Calculated properties

According to r2SCAN, an O atom (neighbours Zn at 1.94 Å (which has 4 O), Zn at 1.95 Å (4 O), In at 2.03 Å (5 O); 2.83 Å from the defect) at an O vacancy holding one H (charge -1; as H on metal; the missing O was bonded to 1 In, 1 Ga and 1 Zn; nearest metals Zn at 1.6 Å, Ga at 2.0 Å, In at 2.5 Å, Ga at 3.2 Å and Zn at 3.7 Å) in a-InGaZnO₄ (low density, 4.75 g/cc) (remark: such values missed their lab check; a learned potential made the glass; metals trap two of the electrons, and in HSE06 such forms are almost never as stable as charge +1; the sign means little, as η is near 1) has a quadrupole coupling C_Q of ¹⁷O of 3.99 MHz and a field-gradient asymmetry η of 0.95.